Computed values

interstitial O in the SiO₂/Si(111) interface region, 0.9 Å into the Si from interface 1, bonded to 2 Si at charge 0 / HSE06 (remark: one site in one model; shallow levels aren't counted; the defect moves or rebonds away from this site) / Fermi-level-independent charge state within the band gap of Si 0.00 e